{"formula": "BiGeS4", "sg": "P2/c", "xc": "r2SCAN+rVV10", "calculated lowest direct bandgap [eV]": 1.98}